First-principles data

Be3P2 (P42/nmc, No. 137) by DFT-HSE06 -> theoretical electronic band gap 1.41 eV
Mn2MoO4 (Fd-3m, No. 227) by r²SCAN+U -> theoretical electronic band gap 2.03 eV
CoMnS2 (R3m, No. 160) by DFT-HSE06 -> theoretical electronic band gap 2.53 eV
Cs3RbAu4 (Pm-3m, No. 221) by DFT-HSE06 -> theoretical electronic band gap 2.11 eV
ZrMoO5 (C2/c) by DFT-HSE06 -> theoretical electronic band gap 3.58 eV
Ba4CoFeN4 (P21/m, No. 11) by DFT-HSE06 -> theoretical electronic band gap 0.28 eV
Bi2CdS4 (C2/m, No. 12) by G0W0 with spin-orbit coupling -> theoretical electronic band gap 1.57 eV
BaPdO2 (Pnma) by HSEsol -> theoretical electronic band gap 3.34 eV
Ca2CoO4 (Fddd, No. 70) by PBE0 -> theoretical electronic band gap 3.67 eV
AlB4O6N (F-43m, No. 216) by DFT-HSE06 -> theoretical electronic band gap 8.90 eV
Hf5C2 (P63/mmc, No. 194) by DFT-r2SCAN -> theoretical electronic band gap 0.00 eV
braunite (Mn7SiO12) by r²SCAN+U -> theoretical electronic band gap 0.57 eV
Mn3CoSi4 (R3) by DFT-r2SCAN -> theoretical electronic band gap 0.00 eV
Be3WMo2N6 (P3m1, No. 156) by DFT-r2SCAN -> theoretical electronic band gap 1.18 eV
Hf2TiN4 (P21/c, No. 14) by DFT-r2SCAN -> theoretical electronic band gap 0.00 eV
Ga9O8 (C2/m, No. 12) by DFT-r2SCAN -> theoretical electronic band gap 0.00 eV
PtSb2S4 (P21/m) by r²SCAN+rVV10 -> theoretical electronic band gap 0.23 eV
Sc2Co2NiCuIn2 (P-4m2, No. 115) by DFT-r2SCAN -> theoretical electronic band gap 0.00 eV
NiN2O2F4 (C2/m, No. 12) by r²SCAN+rVV10 -> theoretical electronic band gap 0.76 eV
tetragonal Mo2NiB2 by DFT-r2SCAN -> theoretical electronic band gap 0.00 eV [lab value: Mo2NiB2 (Immm): band gap = 0 eV (metallic, no gap)]
Ba6AuScHf2Ti2O18 (P3m1, No. 156) by DFT-r2SCAN -> theoretical electronic band gap 1.95 eV
NiCoSe4 (P2/m, No. 10) by DFT-r2SCAN -> theoretical electronic band gap 0.00 eV
GeS2 (Fd-3m, No. 227) by DFT-HSE06 -> theoretical electronic band gap 1.12 eV [lab value: GeS2 (amorphous): optical gap = 3.15 eV]
ZrOS (Pnma, No. 62) by DFT-HSE06 -> theoretical electronic band gap 2.74 eV
hexagonal MnInO3 (P63cm, No. 185) by r²SCAN+U -> theoretical electronic band gap 1.18 eV
FrNdCdPo3 (Cmcm, No. 63) by DFT-HSE06 (remark: 4f levels left out) -> theoretical electronic band gap 1.52 eV
Co2IrO6 (P-31m, No. 162) by DFT-HSE06 -> theoretical electronic band gap 1.12 eV
Ca2MgO3 (P-3m1, No. 164) by DFT-HSE06 -> theoretical electronic band gap 5.73 eV
Pb2MnSi2O7Br (P4bm, No. 100) by DFT-HSE06 -> theoretical electronic band gap 3.82 eV
CsZr3F13 (R-3m, No. 166) by r²SCAN+rVV10 -> theoretical electronic band gap 6.37 eV
PdInF5 (P21) by DFT-r2SCAN -> theoretical electronic band gap 1.73 eV
Cu10In4Ga5AlS20 (I-4) by DFT-HSE06 -> theoretical electronic band gap 1.83 eV